DFT results

r2SCAN+rVV10 run on Tl2SrTe2 (R-3m, No. 166) finished: net magnetic moment μ = 0.00 Bohr magnetons per atom
DFT-r2SCAN run on HfNi3H4 (P63mc) finished: formation energy from the elements = -0.23 eV/atom
DFT-r2SCAN run on Sr2Au(PO4)2 (C2/m, No. 12) finished: atomic volume = 14.9 Å3/atom
DFT-r2SCAN run on CsCuF6 (R-3, No. 148) finished: formation energy from the elements = -1.65 eV/atom
DFT-HSE06 run on K2Ta3Cl9 (C2/m) finished: theoretical E_g = 1.88 eV
r2SCAN+U+rVV10 run on CoO(OH)2 (P2_12_12_1, No. 19) finished: atomic volume = 7.0 Å3/atom
DFT-r2SCAN run on lanarkite-type Pb2O(SeO4) finished: atomic volume = 16.6 Å3/atom
DFT-r2SCAN run on Cu2FeO4 (I41/amd) finished: formation energy from the elements = -1.03 eV/atom
r2SCAN+rVV10 run on Zn2P2Se6 (P-31m, No. 162) finished: formation energy from the elements = -0.38 eV/atom
DFT-PBE run on BaMnF4 (Cmc2_1, No. 36) finished: ρ = 4.49 g/cm³, signed distance to the hull of all other phases (positive above) = 2 meV per atom, cohesive energy E_c = 4.85 eV/atom [expt.: density = 4.634 g/cm³ (X-ray density)]
r2SCAN with independent particles and HSE06's gap run on CsKP3 (Fmmm), gap: HSE06, wavelength: 589, thickness: 500 finished: independent-particle electronic dielectric constant = 6.11
DFT-r2SCAN run on BaCr2H4O (I4mm) finished: formation energy from the elements = -0.60 eV/atom
DFT-r2SCAN run on Ba2MnNbO6 (I4/mmm, No. 139) finished: ρ = 6.41 g/cm³, signed distance to the hull of all other phases (positive above) = 3 meV per atom, cohesive energy E_c = 6.03 eV/atom
optB86b-vdW run on PbBiO2I (Cmcm, No. 63) finished: net magnetic moment μ = 0.00 Bohr magnetons per atom
DFT-PBEsol run on Au6SeS3 (P1), compare: mixture finished: V_PBEsol = 23.33 Å3/atom, E_f (PBEsol) = 0.016 eV/atom
DFT-PBE run on KBi2 (P6_3/mmc, No. 194) finished: formation energy from the elements = -0.28 eV/atom
DFT-r2SCAN run on CaCr4Al8 (I4/mmm, No. 139) finished: formation energy from the elements = -0.25 eV/atom
DFT-r2SCAN run on K4Nb2W3O16 (Fmm2) finished: formation energy from the elements = -2.48 eV/atom
DFT-r2SCAN run on Tl2Mg(CO3)2 (R-3m, No. 166) finished: r2SCAN electronic dielectric constant = 3.75
r2SCAN+rVV10 run on ReCl5 (C2/c, No. 15) finished: atomic volume = 23.9 Å3/atom
DFT-PBE run on YPdPb (F-43m) finished: net magnetic moment μ = 0.00 Bohr magnetons per atom
DFT-HSE06 run on Mg4P2Te (R3m, No. 160) finished: theoretical E_g = 1.55 eV
r2SCAN+D3 run on MgF2·4H2O (P21/c) finished: formation energy from the elements = -1.58 eV/atom
DFT-r2SCAN run on fcc PdH finished: formation energy from the elements = -0.06 eV/atom